Computed values

glassy InGaZnO₄, In atom (bonded to 6 O at 2.06 to 2.39 Å), pristine, quenched model 3 / DFT-r2SCAN (remark: such values missed their lab check, which had only other elements; a learned potential made the glass) / quadrupole coupling C_Q of ¹¹⁵In -258 MHz / field-gradient asymmetry η 0.52